Task: estimate the r²SCAN+rVV10 result for the reaction O-H* + WF6 → O-WF5* + HF (first ligand exchange) on hydroxylated α-Al2O3(0001), with 5.1 terminal OH and 5.1 bridging OH per nm² (1.37 nm² cell) (remark: charges from the smooth valence density).
Answer: Bader charge of the reacting O atom at the transition state -1.23 e, Bader charge of the reacting H atom at the transition state 0.73 e, Bader charge of the reacting W atom at the transition state 3.35 e and Bader charge of the reacting F atom at the transition state -0.71 e

Task: estimate the r²SCAN+rVV10 result for the etch step (*O)3Si(NH2) + HF(g) → (*O)2SiF(NH2) + *OH (HF breaking the Si-O back bond) on α-cristobalite SiO2(101) with 4.9 NH2 per nm² (1.63 nm² cell) (remark: the saddle covers only a later part of the step; the surface is metastable, as it has a lower form; charges from the smooth valence density).
Answer: Bader charge of the reacting O atom at the transition state -1.48 e, Bader charge of the reacting Si atom at the transition state 3.21 e, Bader charge of the reacting F atom at the transition state -0.87 e and Bader charge of the reacting H atom at the transition state 0.67 e

Q: What does r²SCAN+rVV10 give for the etch step *Hf + *OH + HF(g) + NH3(g) → *Hf-F + H2O(g) + NH3(g) (HF turning OH into H2O, with NH3 as the proton's relay) on amorphous HfO2 with 6.7 OH per nm² (1.19 nm² cell) (remark: one patch of a glass that a learned potential made; the saddle covers only a later part of the step)?
A: The Bader charge of the reacting O atom at the transition state is -1.25 e, the Bader charge of the reacting F atom at the transition state is -0.77 e and the Bader charge of the reacting N atom at the transition state is -1.15 e.

Q: What does r²SCAN+rVV10 give for the etch step *RuO2 + *O → RuO3(g) (the Ru is an adatom, and takes O from the terrace) on (10-10) surface of ruthenium carrying 1.1 O per nm² on the terrace (0.92 nm² supercell) (remark: its electronic state is in doubt; r2SCAN+rVV10's magnetism here may be an artefact; the saddle may be that of another motion)?
A: The Bader charge of the reacting O atom at the transition state is -0.85 e.

Q: What does r²SCAN+rVV10 give for the reaction O-H* + InMe3 → O-InMe2* + CH4 (first ligand exchange) on GaN(0001), with OH on three in four of the top Ga atoms and H2O on the rest (1.05 nm² supercell) (remark: other bonds change too; the polar slab has an unscreened field)?
A: The Bader charge of the reacting O atom at the transition state is -1.28 e, the Bader charge of the reacting H atom at the transition state is 0.52 e, the Bader charge of the reacting In atom at the transition state is 1.41 e and the Bader charge of the reacting C atom at the transition state is -0.51 e.

Q: What does r²SCAN+rVV10 give for the reaction O-H* + O-ZnEt* → (O)2Zn* + C2H6 (later ligand exchange; following O-H* + ZnEt2 → O-ZnEt* + C2H6; the grafted Zn is bonded to one O and one OH of the surface) on hydroxylated rutile SnO2(110), with 4.7 terminal OH and 4.7 bridging OH per nm² (1.29 nm² cell) (remark: sensitive to the slab's thickness)?
A: The Bader charge of the reacting O atom at the transition state is -1.27 e, the Bader charge of the reacting H atom at the transition state is 0.46 e, the Bader charge of the reacting Zn atom at the transition state is 1.26 e and the Bader charge of the reacting C atom at the transition state is -0.37 e.